Calculated properties

Crystal, Symmetry, Method, Density of states at the Fermi energy including spin-orbit interaction [per eV per atom]
Th₃Au₂Si₄, #12, r2SCAN, 0.27